Computed values

DFT (r2SCAN) run on Os2ZrSc (Fm-3m) finished: magnetic moment per atom = 0.00 μB per atom
HSE06+D3 run on germanium diselenide (P42/nmc) finished: magnetic moment per atom = 0.00 μB per atom
DFT (r2SCAN) run on Hg4Zr4C3 (P-3m1) finished: magnetic moment per atom = 0.00 μB per atom
r²SCAN+U run on CrLu2O6 (P21/m) finished: magnetic moment per atom = 0.00 μB per atom
B3LYP run on AlZn7Cu16PrGe7S32 (Cm) (remark: 4f moments left out) finished: magnetic moment per atom = 0.00 μB per atom
r²SCAN+rVV10 run on MgBi2Te4 (C2/m) finished: magnetic moment per atom = 0.00 μB per atom
r²SCAN+rVV10 run on La3LiN (Pm-3m) (remark: the magnetic order is undecided) finished: magnetic moment per atom = 0.06 μB per atom
r²SCAN+U run on Ta4Ni3Ba8O24 (R-3m) finished: magnetic moment per atom = 0.00 μB per atom
DFT (r2SCAN) run on Ni9Si2As (P-3m1) finished: magnetic moment per atom = 0.00 μB per atom
DFT (r2SCAN) run on AuTa3 (R-3m) finished: magnetic moment per atom = 0.00 μB per atom
DFT (r2SCAN) run on Lu2Y3Ge5 (Cmcm) finished: magnetic moment per atom = 0.00 μB per atom
DFT (r2SCAN) run on Mo2VCuN4 (P-6m2) finished: magnetic moment per atom = 0.00 μB per atom
DFT (r2SCAN) run on SnIn2Ti7B6N2 (P3m1) finished: magnetic moment per atom = 0.00 μB per atom
r²SCAN+rVV10 run on Cd3ZnTe4 (P63mc) finished: magnetic moment per atom = 0.00 μB per atom
DFT (r2SCAN) run on Pt4Y3Ba (Pmmn) finished: magnetic moment per atom = 0.00 μB per atom
DFT (r2SCAN) run on GaZr6N4 (Cmcm) finished: magnetic moment per atom = 0.00 μB per atom